Computed values

We ran RPBE at r2SCAN's lattice on the (Li_{Al} + H_{i}) complex in 2H-AlN (defect charge +1, Cs point symmetry) (remark: the ground state's spin is unsure) and found that its bond length H-N (at the defect) is 1.019 Å, its distance H···N (to the nearest acceptor that the defect's H faces) is 2.56 Å and its bond length Li-H (at the defect) is 1.893 Å.

When C on O's site next to Ca on Ga's site in beta-Ga2O3 in C2/m (charge 0, spin 1/2, on the O site with 3 Ga at a mean 1.91 Å and the Ga site with 6 O at a mean 2.00 Å, about C1 symmetry, nucleus: Ga with 3 O at 1.84 to 1.87 Å and 1 C at 1.95 Å, 1.95 Å from the atom with the most spin) is calculated with PBEsol on HSE06 geometries (remark: the isotropic part lacks core polarization), the isotropic ⁶⁹Ga hyperfine coupling a is -79.8 MHz and the axial ⁶⁹Ga hyperfine coupling b (A∥ = a + 2b) is 8.49 MHz.

When a free-standing Hf0.5Zr0.5O2 slab (parent phase: tetragonal P42/nmc, orientation: (001), cation layers: 6) (indexed using lattice parameters 3.6, 3.6 and 5.2 Å, alternating planes of hafnium and zirconium, uptake of 4 H2O per 26 Å² cell on each face) is calculated with r2SCAN+rVV10 (remark: this method missed its lab check; it may have no barrier to the lower form; only metastable), the surface energy (mean of both faces, relative to the crystal and free H2O at 0 K) is -0.90 J/m².

We ran HSE06 on r2SCAN geometries on an O atom (bonded to 4 In at 2.05 to 2.31 Å) in amorphous oxide with a metal composition of In:Ga:Zn = 3:1:1 (defect-free, melt-quenched sample 5) (remark: such values missed their lab check; a learned potential made the glass) and found that its quadrupole coupling C_Q of ¹⁷O is 2.20 MHz.

We ran DFT (r2SCAN) on a Si atom (bonded to 2 O at 1.66 to 1.75 Å, 1 N at 1.90 Å and 1 Ti at 2.57 Å; 3.4 Å from the defect's centre; 2.0 Å into the amorphous SiO2 from the electrode's outer plane) at F on O's site (2.0 Å into the amorphous SiO2 from the electrode's outer plane) in a stack of TiN(001)–amorphous SiO2–TiN(001) junction with O added at an areal density of 1.7 nm⁻² (remark: one small model of the interface) and found that its Bader charge of Si (ground state) is 1.92 e and its gain of electrons on the atom with a core hole (in the bands within about 1 eV of the Fermi level) is 0.03.

We ran PBE0-D3(BJ)/SMD//B3LYP-D4 on Ge–Ge scission by F⁻ in aqueous media (germanium modeled as the Ge(GeH3)(OH)2–GeH3 cluster) (no extra explicit H2O, [etchant] = 1 M, associative mechanism) (remark: this method missed its lab check; with so few waters the barrier may be far off; ωB97M-V's barriers for Ge and SiGe are far above those from measured etch rates) and found that its Gibbs energy barrier at 25 °C (largest rise from the reactants or any minimum reached first) is 68.9 kJ/mol and its log10 of the Eyring rate per bond in s⁻¹ (25 °C, 1 mol/L of etchant) is 0.7.

We ran r2SCAN ΔSCF on r2SCAN+rVV10 geometries on a surface Ti atom (bonded to 5 N and H; 0.1 Å below the adsorbate-free surface's top heavy atom) beside the adsorbed product of the step SiH2(NEt2)2 → SiH2(NEt2)* + NEt2* on bare (100) face of TiN (areal coverage of 0.86 per square nanometer) (remark: its lab check passed, but had no case like this; the program warned about the relaxation's electronic state; its calibration, in a metal, may not carry over; the product may have lower forms) and found that its core-level Ti 2p3/2 binding energy (from the Fermi level, calibrated to one measured line) is 454.60 eV.

We ran RPBE on Cu2Lu in Imma (remark: not checked against measurements) and found that its electron-phonon coupling constant λ is 0.334, its transport electron-phonon coupling constant λ_tr (along a) is 0.362, its transport electron-phonon coupling constant λ_tr (along b) is 0.312, its transport electron-phonon coupling constant λ_tr (along c) is 0.338 and its logarithmic average phonon energy ω_log is 9.64 meV.

When Fe on Sn's site in rutile SnO2 in P42/mnm (net spin 3 μB at charge +1 and 4 μB at charge 0) is calculated with hybrid DFT (HSE06) (remark: a lower electronic state was found; from an extrapolated curve; such barriers missed their lab check, and real ones can be far lower), the classical capture barrier from the configuration-coordinate curves (electron capture at charge +1) is 0.45 eV.

We ran DFT (r2SCAN) on a Zn atom (bonded to 4 O; 3.41 Å from the defect) at an O vacancy (charge +2; the missing O was bonded to 1 Ga and 3 Zn; nearest metals Zn at 2.3 Å, Zn at 2.4 Å, Zn at 2.5 Å, Ga at 3.1 Å and Zn at 3.4 Å) in non-crystalline Ga-Zn oxide of metal composition Ga:Zn = 1:5 (remark: not checked against measurements; a learned potential made the glass; includes a lasting rearrangement of the glass; without the cell's charged background, about 0.2 eV higher per unit of positive charge; with the core hole its sign may differ) and found that its initial-state Zn 1s binding-energy shift (relative to its element's mean in the defect-free film) is -0.29 eV and its initial-state Zn 1s binding-energy shift (relative to the same atom without the defect) is -0.13 eV.

When a Zn atom (bonded to 4 O; 2.86 Å from the defect) at interstitial H (charge -1; as a hydroxyl; nearest metals Zn at 2.4 Å, In at 2.6 Å, In at 2.7 Å, Ga at 2.9 Å and Zn at 2.9 Å) in amorphous oxide with a metal composition of In:Ga:Zn = 1:1:2 is calculated with HSE06 on r2SCAN geometries (remark: such values missed their lab check; a learned potential made the glass; it may ionize in a larger cell; metals trap two of the electrons, and in HSE06 such forms are almost never as stable as charge +1; includes a lasting rearrangement of the glass), the quadrupole coupling C_Q of ⁶⁷Zn is 23.5 MHz.

We ran hybrid DFT (HSE06) on the (Au_{Si} + Sb_{Si}) complex in Si-I (charge -1, spin 1/2, about Cs symmetry, nucleus: Si with 3 Si at 2.32 to 2.33 Å and 1 Au at 2.35 Å, 2.35 Å from the atom with the most spin) and found that its net spin on the atom (in its Voronoi cell) is 0.012 electrons, its net s spin on the atom (in its PAW sphere) is -0.002 electrons, its net p spin on the atom (in its PAW sphere) is -0.003 electrons and its net d spin on the atom (in its PAW sphere) is 0.005 electrons.

When Ir_{Zr} in monoclinic O2Zr in P2_1/c (spin state with total moment 1 μB for defect charge 0 and 0 μB for defect charge -1) is calculated with DD-r2SCAN (remark: the host also self-traps holes; from an extrapolated curve; such barriers missed their lab check, and real ones can be far lower), the classical capture barrier from the configuration-coordinate curves (hole capture at charge -1) is 1.46 eV.

We ran rev-vdW-DF2 on the reaction Al(CH3CH(CH2)CH3)2(hfac)* → Al(CH3CH(CH2)CH3)2* + hfac* on Al/Cu-terminated θ-CuAl2(101) (hfac: hexafluoroacetylacetonate) (remark: this method puts whole depositions too far uphill; the surface itself rearranges) and found that its reaction energy (each species adsorbed separately) is 0.43 eV.

When the reaction NiCl2* + H* → NiCl* + HCl* on Si-terminated NiSi2(111) precovered with 7.8 H per nm² (1.15 nm² cell) is calculated with harmonic transition-state theory on RPBE//rev-vdW-DF2 (remark: the layer rearranges into a higher form than its reference, and a lower one may exist; it may split as it lands), the log10 of the forward rate constant in s⁻¹ (200 °C, per site at unit coverages) is 2.7, the log10 of the forward rate constant in s⁻¹ (300 °C, per site at unit coverages) is 4.5 and the log10 of the forward rate constant in s⁻¹ (400 °C, per site at unit coverages) is 5.8.

We ran DFT (r2SCAN) on a Zn atom (bonded to 4 O; 3.75 Å from the defect) at an O vacancy holding one H (charge +1; as H on metal; the missing O was bonded to 3 In and 2 Zn; nearest metals Zn at 1.9 Å, In at 2.1 Å, In at 2.5 Å, In at 2.7 Å and Zn at 2.7 Å) in amorphous In-Zn oxide (In:Zn = 1:2) (remark: not checked against measurements; a learned potential made the glass; without the cell's charged background, about 0.2 eV higher per unit of positive charge; with the core hole its sign may differ) and found that its initial-state Zn 1s binding-energy shift (relative to its element's mean in the defect-free film) is 0.44 eV and its initial-state Zn 1s binding-energy shift (relative to the same atom without the defect) is 0.41 eV.